First-principles data

r²SCAN run on ordered In0.875Al0.125 (Fm-3m) finished: mean atomic volume = 25 Å³ per atom
HSE06 run on Co4SiGe (Imma), on the lattice of Pd4SiGe finished: electronic DOS in a window of about ±0.4 eV centered on the Fermi energy = 0.272 states/eV per atom, spin polarization near the Fermi level = 20.41 %, largest atomic spin magnetic moment = 2.281 Bohr magnetons
rVV10 run on HfRuIBr5 (Cm) (remark: doubtful) finished: hole eff. mass (directional harmonic avg.) = 5.123 m_e
rSCAN run on ordered Sr2Sb0.5As0.5 (Cmcm) finished: calculated E_gap = 0.0 eV
r²SCAN run on ordered In0.5Al0.25Ga0.25Te (Cm) (remark: doubtful) finished: hole eff. mass (directional harmonic avg.) = 0.486 m_e
MACE-MPA-0 (machine-learned potential) run on Na2TiTeO6 (R3) (remark: without LO-TO splitting) finished: highest Γ-point phonon frequency = 659 cm-1
r²SCAN run on InCu (P63/mmc) finished: crystal density = 7.957 g/cm³, mean distance to the closest neighbouring atom = 2.578 Å, unit-cell parameter a = 4.193 Å, unit cell dimension c = 4.889 Å, average distance from the In site to its 6 nearest neighbors = 2.712 Å
r2SCAN+D3(BJ) run on hexagonal mercuric oxide, (11-20) in-plane biaxial strain of +1.5% (remark: without LO-TO splitting) finished: highest Γ-point phonon frequency = 600 cm-1
HSE06 run on CaHfBi2 (C2/m) finished: electronic DOS in a window of about ±0.4 eV centered on the Fermi energy = 0.178 states/eV per atom
HSE06 run on WTaNbAl9 (Fmm2) finished: electronic DOS in a window of about ±0.4 eV centered on the Fermi energy = 0.261 states/eV per atom
r2SCAN+D4 run on Ag5Cu3 (P4/mmm), +0.75% uniaxial strain along [110] finished: electronic DOS in a window of about ±0.2 eV centered on the Fermi energy = 0.265 states/eV per atom, strain energy = 0.138 meV atom⁻¹, uniaxial normal stress (compression negative) = 0.519 GPa
r²SCAN run on Ge5Sn (I-4m2) finished: electronic DOS in a window of about ±0.2 eV centered on the Fermi energy = 0.015 states/eV per atom